hexagonal GaN, In_{Ga}-Vac_{Ga} pair, net spin 2 μB at charge -1 and 1 μB at charge -2, in a metastable form at charge -2
functional: HISS
remark: from an extrapolated curve; such barriers missed their lab check, and real ones can be far lower
classical thermal barrier for electron capture from the 1D configuration-coordinate model, starting charge state -1: 0.37 eV
classical barrier for hole capture at charge state -2 (configuration-coordinate diagram): 1.10 eV

beta-Si3N4 [P63/m], Tc on Si's site, net spin 2 μB at charge -3 and 3 μB at charge -4, in a metastable form at charge -3
functional: DFT-r2SCAN
remark: one charge is never the lowest (negative U); an unsure charge correction; one vibration describes it poorly; such barriers missed their lab check, and real ones can be far lower
classical thermal barrier for electron capture from the 1D configuration-coordinate model, starting charge state -3: 0.36 eV
nonradiative electron capture barrier in the Marcus approximation, charge state -3 before capture: 0.08 eV
Marcus barrier for hole capture in charge state -4: 0.94 eV

diamond cubic Si [Fd-3m], Bi_{Si}-C_{Si} pair, net spin 0 μB at charge +1 and 1 μB at charge 0
functional: HISS
remark: from an extrapolated curve; such barriers missed their lab check, and real ones can be far lower
classical thermal barrier for electron capture from the 1D configuration-coordinate model, starting charge state +1: 0.04 eV
nonradiative electron capture barrier in the Marcus approximation, charge state +1 before capture: 0.00 eV
Marcus barrier for hole capture in charge state 0: 0.23 eV

c-In2O3, Hg_{In} center, on the In site with 6 O neighbours at a mean 2.19 Å, net spin 1 μB at charge 0 and 0 μB at charge -1
functional: DFT-HSE06
remark: such barriers missed their lab check, and real ones can be far lower
classical thermal barrier for electron capture from the 1D configuration-coordinate model, starting charge state 0: 0.01 eV
nonradiative electron capture barrier in the Marcus approximation, charge state 0 before capture: 0.02 eV